Simulation summary

At the transition-state theory on rev-vdW-DF2//r2SCAN+rVV10 level, the reaction Ir(acac)3 → C15H20IrO6* + H* (by C-H scission; Ir(acac)3 = tris(acetylacetonato)iridium) at a full inhibitor layer of (dimethylamino)trimethylsilane (bound by SiMe3(NMe2) → SiC5H14N* + ½ H2; 1.9 per nm²), less one molecule per cell, on bare Ru(0001) (1.57 nm² cell, gas at 10 Pa) (remark: not checked against measurements; assumes that the H is carried off; with estimated vibrations) shows a log10 of the net rate per site in s⁻¹ at 150 °C, ignoring competing reactions of 4.1, a log10 of the net rate per site in s⁻¹ at 250 °C, ignoring competing reactions of 3.5 and a log10 of the net rate per site in s⁻¹ at 350 °C, ignoring competing reactions of 2.1. At the HSE06-D3(BJ)//r2SCAN+rVV10 level, the reaction O-H* + Hf(NMe2)4 → O-Hf(NMe2)3* + HNMe2 (Hf(NMe2)4 = tetrakis(dimethylamido)hafnium) at a full inhibitor layer of (dimethylamino)dimethyl(3,3,3-trifluoropropyl)silane (bound by SiMe2(C2H4CF3)(NMe2) + H* → SiC5H10F3* + C2H7N; 1.7 per nm²) on amorphous HfO2 with 6.7 OH per nm² (1.19 nm² cell) (remark: not checked against measurements; a surface atom is drawn up, over an unknown barrier; one patch of a glass that a learned potential made) shows a reaction energy before product desorption, relative to the separated reactants of -0.58 eV and an energy of the separated products relative to the separated reactants of -0.33 eV. According to transition-state theory on optB88-vdW//r2SCAN+rVV10, the reaction O-H* + Ni(dmap)2 → O-Ni(dmap)* + Hdmap (Ni(dmap)2 = bis(1-dimethylamino-2-propoxo)nickel) on methylated amorphous SiO2 with 2.8 Si-CH3/nm² and 1.4 OH/nm² (model of SiOCH) (in-plane cell area 1.45 nm², pressure of the gas 10 Pa) (remark: not checked against measurements; one patch of a glass that a learned potential made; the slab may have a lower form) has a k_B T² d ln k_des/dT for the gaseous product at 250 °C of 1.11 eV and a common logarithm of k_des in s⁻¹ for the volatile product at 250 °C of 8.8. At the r2SCAN+rVV10 level, the reaction N-H* + MoF6 → N-MoF5* + HF on NH-terminated TiN(111) (a full NH monolayer on the sites of the next N layer) (0.93 nm² of surface per supercell) shows a d_TS(H–F) of the bond formed in the reaction of 1.09 Å, a d_TS(Mo–N) of the bond formed in the reaction of 2.34 Å, a N–H separation at the saddle point for the bond that breaks of 1.42 Å and a lower bound on the imaginary frequency along the reaction coordinate at the transition state of 537 1/cm.